Calculated properties

Q: What does r2SCAN+D3(BJ) give for the (100) surface of NbGeAs [P4/nmm] (5.3 Å film)?
A: The surface energy is 2.08 J/m².

Task: estimate the PET-OMat-S (machine-learned potential) result for the (11-20) surface of FeCoNi2 [P-3m1] (7.4 Å film).
Answer: surface energy 2.43 J/m²

Task: estimate the EAM (force field) result for Au₅Cu (110) [P4/mmm, tetragonal] (8.1 Å film).
Answer: surface energy 1.31 J/m²

Task: estimate the r²SCAN result for the (100) surface of Ir5Co4 [I4/mmm] (7.8 Å film) (remark: not the ground state).
Answer: surface energy 2.72 J/m²

Task: estimate the HSE06 result for the (110) surface of PdTl2F6 [Fm-3m] (9.0 Å film).
Answer: surface energy 0.10 J/m²

Task: estimate the HSE06 result for the (010) surface of TaMn2B4 [Immm] (6.2 Å film) (remark: doubtful: it includes the strain energy of another functional's geometry).
Answer: surface energy 3.41 J/m²

Q: What does WC give for the (100) surface of BaAu2GaAl [I-4m2] (4.5 Å film) (remark: doubtful: it includes the strain energy of another functional's geometry)?
A: The surface energy is 0.98 J/m².

Q: What does HSE06 give for LaYO₃ (101̄1) [P6/mmm, hexagonal] (16.2 Å film)?
A: The surface energy is 0.73 J/m².

Q: What does HSE06 give for TaW₄ (100) [I4/m, tetragonal] (14.2 Å film) (remark: doubtful: it includes the strain energy of another functional's geometry)?
A: The surface energy is 4.03 J/m².

Task: estimate the PBEsol result for SrZrPdTe₃ (010) [P2₁/m, monoclinic] (4.1 Å film).
Answer: surface energy 0.53 J/m²

Q: What does SOGGA give for the (11-20) surface of Mg2Zn3Se4Te [R3m] (6.2 Å film)?
A: The surface energy is 0.39 J/m².

Task: estimate the HISS+SOC result for the (110) surface of V3Ir [Fm-3m] (8.4 Å film) (remark: doubtful: it includes the strain energy of another functional's geometry).
Answer: surface energy 3.31 J/m²